Q: What does PET-OMat-S (machine-learned potential) give for La2Cu3Al (No. 194)?
A: The heat of formation is -0.26 eV/atom.

Task: estimate the DFT-r2SCAN result for VMo (Pm-3m).
Answer: heat of formation -0.13 eV/atom